Sc3PdAl3Sn2 (space group P-62m)
functional: r2SCAN
mean Bader basin volume (Sc): 12.3 Å³
mean Bader basin volume (Pd): 31.9 Å³
mean Bader basin volume (Al): 12.3 Å³
mean Bader basin volume (Sn): 35.1 Å³

Y2Al3Ge (space group Pmm2)
functional: r2SCAN
mean Bader basin volume (Y): 17.1 Å³
mean Bader basin volume (Al): 18.1 Å³
mean Bader basin volume (Ge): 32.3 Å³

Gd3NbO7 (space group Cmcm)
functional: r2SCAN
mean Bader basin volume (Gd): 14.4 Å³
mean Bader basin volume (Nb): 8.9 Å³
mean Bader basin volume (O): 14.0 Å³

NaFeAs (space group P4/nmm)
functional: r2SCAN
mean Bader basin volume (Na): 9.7 Å³
mean Bader basin volume (Fe): 13.7 Å³
mean Bader basin volume (As): 33.3 Å³

KOsF8 (space group P4/nmm)
functional: r2SCAN
mean Bader basin volume (K): 19.8 Å³
mean Bader basin volume (Os): 8.2 Å³
mean Bader basin volume (F): 13.1 Å³

Sr3Pd4Sn7 (space group C2/m)
functional: r2SCAN
mean Bader basin volume (Sr): 19.0 Å³
mean Bader basin volume (Pd): 24.2 Å³
mean Bader basin volume (Sn): 26.1 Å³

NbIr8 (space group I4/mmm)
functional: r2SCAN
mean Bader basin volume (Nb): 10.6 Å³
mean Bader basin volume (Ir): 15.0 Å³

ScHfFe2 (space group P4/mmm)
functional: r2SCAN
mean Bader basin volume (Sc): 11.4 Å³
mean Bader basin volume (Hf): 14.7 Å³
mean Bader basin volume (Fe): 19.6 Å³